1. amorphous In-Ga-Zn oxide (In:Ga:Zn = 3:1:2), O atom (bonded to 2 In, 1 Ga and 1 Zn at 1.88 to 2.27 Å), defect-free, quenched sample 4: r²SCAN with semicore states (remark: such values missed their lab check; a learned potential made the glass; the sign means little, as η is near 1) ¹⁷O quadrupolar coupling constant C_Q -2.24 MHz
2. a-HfO$_2$ with a surface OH coverage of 6.7 per nm², reaction OH* + MeSO3H → O3SMe* + H2O (MeSO3H = methanesulfonic acid), 1.19 nm² periodic slab model: ωB97M-V//r²SCAN+rVV10 (remark: not checked against measurements; one patch of a glass that a learned potential made) reaction energy from the separated reactants to the adsorbed products -2.16 eV, annealed-surface reaction energy, separated reactants to separated products -0.95 eV